Within r2SCAN with HSE06 band edges, the point defect Li_Zn in 10H-zinc sulfide [#186] (site 2b at 1/3 2/3 0.1, in the growth that favours it most) (remark: further charges may be stable) is found to have a formation energy (EF = Eg/2) of -0.17 eV. Within r²SCAN, the (0001) face of Mn6Ge2B [#189] (top layer Mn3Ge2, then Mn3B) is found to have a WF of 4.3 eV. The (01-11) surface of LiVS2 [P-3m1] (ending in S over Li and V and, on the other side, ending in S over V) was studied in r²SCAN, where its average surface energy equals 0.90 J/m^2 and its mean tensile surface stress averaged over in-plane directions equals 0.5 N/m. The point defect V_O in Ba2LaBiO6 [#12] (site 4i at 0.27 0 0.19) was studied in r2SCAN with HSE06 band edges (remark: further charges may be stable), where its (0/+2) CTL above the VBM equals 2.13 eV and its (0/+2) CTL below the CBM equals 1.37 eV.